Fe2CoPt4Cu (P4mm)
functional: r²SCAN
energy cost of the most favourable interchange of two atoms of different species: -0.45 eV

delafossite CuAlO2 (R-3m)
functional: r²SCAN
energy cost of the most favourable interchange of two atoms of different species: 5.22 eV

Co14Al (P4_2/mnm)
functional: r²SCAN
energy cost of the most favourable interchange of two atoms of different species: -0.31 eV

Tb4CuS3 (Cmmm)
functional: r²SCAN
remark: another defect is cheaper
energy cost of the most favourable interchange of two atoms of different species: 6.47 eV

ZrTi2N4 (Cmcm)
functional: r²SCAN
energy cost of the most favourable interchange of two atoms of different species: 1.19 eV

Cu3Au-type Ni3In
functional: r²SCAN
energy cost of the most favourable interchange of two atoms of different species: 0.87 eV

CuHg2GaSe4 (I-4), elements: metals
functional: r²SCAN
energy cost of the most favourable interchange of two atoms of different species: 0.21 eV

LaAsTe (Pnma)
functional: r²SCAN
energy cost of the most favourable interchange of two atoms of different species: 1.05 eV